ωB97M-V//ωB97X-D3(BJ) predicts that the gas-phase metathesis reaction between V(N(CH3)2)4 and SiH2Cl2 yielding V(N(CH3)2)3Cl plus SiH2ClN(CH3)2 has a Eckart tunneling factor at the highest transition state (100 °C) of 1, a Eckart tunneling factor at the highest transition state (200 °C) of 1, a Eckart tunneling factor at the highest transition state (300 °C) of 1 and a Eckart tunneling factor at the highest transition state (400 °C) of 1.
ωB97M-V//ωB97X-D3(BJ) gives the gas-phase ligand exchange TiH(CH3)Cl2 + SiH4 → TiH2(CH3)Cl + SiH3Cl a Eckart tunneling factor at the highest transition state (100 °C) of 1, a Eckart tunneling factor at the highest transition state (200 °C) of 1, a Eckart tunneling factor at the highest transition state (300 °C) of 1 and a Eckart tunneling factor at the highest transition state (400 °C) of 1.